LAK on r2SCAN geometries predicts that an O atom (bonded to 1 In, 1 Ga and 1 Zn; 2.87 Å from the defect) at an O vacancy (charge +2; the missing O was bonded to 3 In and 1 Ga; nearest metals In at 2.2 Å, Ga at 2.4 Å, In at 2.4 Å, In at 2.6 Å and Ga at 3.4 Å) in InGaZnO₄ (amorphous) (remark: such values missed their lab check; a learned potential made the glass) has an oxygen-17 quadrupolar coupling C_Q of 5.12 MHz.
r2SCAN meta-GGA predicts that an O atom (bonded to 2 In, 1 Ga and 1 Zn; 3.38 Å from the defect) at an O vacancy holding two H (charge 0; as two H on metals; the missing O was bonded to 2 In and 2 Zn; nearest metals Zn at 1.8 Å, In at 2.2 Å, In at 2.4 Å, Zn at 3.0 Å and Ga at 3.4 Å) in a-InGaZnO (In:Ga:Zn = 1:1:2) (remark: such values missed their lab check; a learned potential made the glass; the sign means little, as η is near 1) has an oxygen-17 quadrupolar coupling C_Q of -2.20 MHz and a η (EFG) of 0.91.
HSE06 on r2SCAN geometries predicts that an O atom (of a hydroxyl; neighbours Zn at 2.02 Å (which has 4 O), Zn at 2.13 Å (5 O), In at 2.24 Å (6 O); H at 0.982 Å; 0.98 Å from the defect) at interstitial H (charge +1; as a hydroxyl; nearest metals Zn at 2.3 Å, In at 2.6 Å, In at 2.6 Å, Zn at 2.6 Å and In at 2.9 Å) in amorphous In-Zn oxide (In:Zn = 2:1) (remark: such values missed their lab check; a learned potential made the glass) has an oxygen-17 quadrupolar coupling C_Q of -4.45 MHz and a η (EFG) of 0.37.
r2SCAN meta-GGA predicts that an O atom (bonded to 2 Ga and 1 Zn; 2.88 Å from the defect) at an O vacancy holding one H (charge +1; as H on metal; the missing O was bonded to 1 In, 1 Ga and 1 Zn; nearest metals Ga at 1.7 Å, Zn at 1.9 Å, In at 2.9 Å, Zn at 3.5 Å and Ga at 3.5 Å) in amorphous In-Ga-Zn oxide (In:Ga:Zn = 1:2:1) (remark: such values missed their lab check; a learned potential made the glass; includes a lasting rearrangement of the glass) has an oxygen-17 quadrupolar coupling C_Q of 4.71 MHz and a η (EFG) of 0.68.
r2SCAN meta-GGA predicts that an O atom (bonded to 2 In and 2 Zn at 1.98 to 2.19 Å) in a-In-Zn-O (cation ratio In:Zn = 1:5) (pristine structure from quench run 2) (remark: such values missed their lab check; a learned potential made the glass) has an oxygen-17 quadrupolar coupling C_Q of -2.36 MHz and a η (EFG) of 0.77.
LAK on r2SCAN geometries gives an O atom (bonded to 2 In and 2 Zn; 2.88 Å from the defect) at an O vacancy holding one H (charge -1; as H on metal; the missing O was bonded to 2 In and 1 Ga; nearest metals In at 1.9 Å, Ga at 2.1 Å, In at 2.3 Å, Zn at 2.7 Å and Zn at 3.2 Å) in a-InGaZnO (In:Ga:Zn = 2:1:1) (remark: such values missed their lab check; a learned potential made the glass; it may ionize in a larger cell; metals trap two of the electrons, and in HSE06 such forms are almost never as stable as charge +1) an oxygen-17 quadrupolar coupling C_Q of 1.86 MHz.
r2SCAN meta-GGA gives an O atom (bonded to 2 In and 1 Ga; 2.86 Å from the defect) at interstitial H (charge +1; as a hydroxyl; nearest metals Ga at 2.4 Å, In at 2.7 Å, Ga at 2.8 Å, In at 2.8 Å and In at 2.8 Å) in a-InGaZnO (In:Ga:Zn = 4:2:3) (remark: such values missed their lab check; a learned potential made the glass) an oxygen-17 quadrupolar coupling C_Q of 4.76 MHz and a η (EFG) of 0.36.
r2SCAN meta-GGA gives an O atom (bonded to 4 In; 3.84 Å from the defect) at interstitial H (charge +1; as a hydroxyl; nearest metals In at 2.6 Å, In at 2.7 Å, In at 2.7 Å, Ga at 2.9 Å and In at 3.0 Å) in a-InGaZnO (In:Ga:Zn = 10:1:1) (remark: such values missed their lab check; a learned potential made the glass) an oxygen-17 quadrupolar coupling C_Q of 2.14 MHz and a η (EFG) of 0.72.
r2SCAN meta-GGA predicts that an O atom (bonded to 3 In at 2.03 to 2.10 Å) in amorphous In-Ga-Zn oxide (In:Ga:Zn = 3:1:1) (defect-free, quenched sample 2) (remark: such values missed their lab check; a learned potential made the glass) has an oxygen-17 quadrupolar coupling C_Q of 4.94 MHz and a η (EFG) of 0.77.
r2SCAN meta-GGA gives an O atom (bonded to 1 In and 4 Zn; 4.00 Å from the defect) at an O vacancy holding one H (charge +1; as H on metal; the missing O was bonded to 1 In and 3 Zn; nearest metals Zn at 1.9 Å, Zn at 2.0 Å, Zn at 2.2 Å, In at 2.4 Å and Zn at 3.0 Å) in a-In-Zn-O (cation ratio In:Zn = 1:1) (remark: such values missed their lab check; a learned potential made the glass) an oxygen-17 quadrupolar coupling C_Q of 2.79 MHz and a η (EFG) of 0.20.
HSE06 on r2SCAN geometries gives an O atom (bonded to 2 In and 2 Zn; 3.30 Å from the defect) at an O vacancy holding one H (charge -1; as H on metal; the missing O was bonded to 2 In and 2 Zn; nearest metals In at 2.2 Å, In at 2.2 Å, Zn at 2.5 Å, Zn at 2.9 Å and Zn at 3.0 Å) in a-InGaZnO (In:Ga:Zn = 2:1:2) (remark: such values missed their lab check; a learned potential made the glass; it may ionize in a larger cell; metals trap two of the electrons, and in HSE06 such forms are almost never as stable as charge +1; includes a lasting rearrangement of the glass) an oxygen-17 quadrupolar coupling C_Q of 2.43 MHz.
r2SCAN meta-GGA gives an O atom (bonded to 3 Ga at 1.87 to 1.88 Å) in Ga₂O₃ (amorphous) (pristine structure from quench run 2) (remark: such values missed their lab check; a learned potential made the glass) an oxygen-17 quadrupolar coupling C_Q of 5.65 MHz and a η (EFG) of 0.14.
HSE06 on r2SCAN geometries predicts that an O atom (bonded to 3 In and 1 Zn; to 2 In and 1 Zn without the defect; 3.03 Å from the defect) at an O vacancy (charge +2; the missing O was bonded to 3 In and 1 Zn; nearest metals In at 2.4 Å, In at 2.6 Å, Zn at 2.6 Å, In at 2.7 Å and In at 3.3 Å) in a-InGaZnO (In:Ga:Zn = 4:1:1) (remark: such values missed their lab check; a learned potential made the glass) has an oxygen-17 quadrupolar coupling C_Q of -1.89 MHz.
r2SCAN meta-GGA predicts that an O atom (bonded to 4 Zn; 3.66 Å from the defect) at interstitial H (charge +1; as a hydroxyl; nearest metals Zn at 2.5 Å, Zn at 2.7 Å, Zn at 2.8 Å, Ga at 2.8 Å and Ga at 3.1 Å) in a-Ga-Zn-O (cation ratio Ga:Zn = 1:2) (remark: such values missed their lab check; a learned potential made the glass; includes a lasting rearrangement of the glass) has an oxygen-17 quadrupolar coupling C_Q of 1.92 MHz and a η (EFG) of 0.51.
LAK on r2SCAN geometries predicts that an O atom (bonded to 3 Ga at 1.86 to 1.89 Å) (the higher in coupling of 2 such) in a-InGaZnO (In:Ga:Zn = 1:3:2) (pristine structure from quench run 4) (remark: such values missed their lab check; a learned potential made the glass) has an oxygen-17 quadrupolar coupling C_Q of 5.83 MHz.
r2SCAN meta-GGA gives an O atom (bonded to 3 Ga; 3.64 Å from the defect) at interstitial H (charge +1; as a hydroxyl; nearest metals Ga at 2.3 Å, Ga at 2.4 Å, Ga at 2.5 Å, In at 3.1 Å and In at 3.2 Å) in amorphous In-Ga oxide (In:Ga = 1:5) (remark: such values missed their lab check; a learned potential made the glass) an oxygen-17 quadrupolar coupling C_Q of 5.57 MHz and a η (EFG) of 0.56.
r2SCAN meta-GGA predicts that an O atom (bonded to 2 In and 1 Ga; 3.79 Å from the defect) at interstitial H (charge -1; as a hydroxyl; nearest metals In at 2.7 Å, In at 2.7 Å, Ga at 2.9 Å, In at 3.0 Å and In at 3.0 Å) in amorphous In-Ga oxide (In:Ga = 1:1) (remark: such values missed their lab check; a learned potential made the glass; metals trap two of the electrons, and in HSE06 such forms are almost never as stable as charge +1) has an oxygen-17 quadrupolar coupling C_Q of 4.01 MHz and a η (EFG) of 0.72.
LAK on r2SCAN geometries gives an O atom (bonded to 2 In and 1 Ga; 1.80 Å from the defect) at interstitial H (charge +1; as a hydroxyl; nearest metals Zn at 2.4 Å, In at 2.5 Å, In at 2.7 Å, Ga at 3.0 Å and In at 3.0 Å) in a-InGaZnO (In:Ga:Zn = 3:1:2) (remark: such values missed their lab check; a learned potential made the glass) an oxygen-17 quadrupolar coupling C_Q of 3.50 MHz.
r2SCAN meta-GGA predicts that an O atom (bonded to 1 Ga and 3 Zn at 1.94 to 2.00 Å) in a-Ga-Zn-O (cation ratio Ga:Zn = 1:5) (pristine structure from quench run 2) (remark: such values missed their lab check; a learned potential made the glass) has an oxygen-17 quadrupolar coupling C_Q of -2.79 MHz and a η (EFG) of 0.55.
LAK on r2SCAN geometries gives an O atom (bonded to 3 In and 1 Zn; 2.81 Å from the defect) at interstitial H (charge -1; as a hydroxyl; nearest metals Ga at 2.4 Å, Ga at 2.5 Å, In at 2.6 Å, Zn at 3.0 Å and In at 3.1 Å) in a-InGaZnO (In:Ga:Zn = 5:1:3) (remark: such values missed their lab check; a learned potential made the glass; it may ionize in a larger cell; metals trap two of the electrons, and in HSE06 such forms are almost never as stable as charge +1; includes a lasting rearrangement of the glass) an oxygen-17 quadrupolar coupling C_Q of 2.36 MHz.
LAK on r2SCAN geometries predicts that an O atom (bonded to 4 In; 3.21 Å from the defect) at an O vacancy (charge 0; the missing O was bonded to 4 In; nearest metals In at 1.9 Å, In at 2.1 Å, In at 2.3 Å, In at 3.0 Å and Ga at 3.2 Å) in amorphous In-Ga oxide (In:Ga = 3:1) (remark: such values missed their lab check; a learned potential made the glass; it may ionize in a larger cell) has an oxygen-17 quadrupolar coupling C_Q of 2.28 MHz.
HSE06 on r2SCAN geometries predicts that an O atom (bonded to 1 In and 3 Zn; 3.40 Å from the defect) at an O vacancy (charge +2; the missing O was bonded to 2 In and 2 Zn; nearest metals In at 2.2 Å, Zn at 2.5 Å, Zn at 2.5 Å, In at 2.7 Å and In at 3.2 Å) in amorphous In-Zn oxide (In:Zn = 1:3) (remark: such values missed their lab check; a learned potential made the glass) has an oxygen-17 quadrupolar coupling C_Q of 4.21 MHz.